Q: What does LAK on r2SCAN geometries give for an O atom (bonded to 3 Ga; 3.88 Å from the defect) at an O vacancy (charge +2; the missing O was bonded to 1 In and 2 Zn; nearest metals In at 2.2 Å, Zn at 2.4 Å, Zn at 2.5 Å, Ga at 2.7 Å and Ga at 2.8 Å) in amorphous InGaZnO$_4$ (a-InGaZnO$_4$) (remark: such values missed their lab check; a learned potential made the glass)?
A: The ¹⁷O C_Q is 4.91 MHz.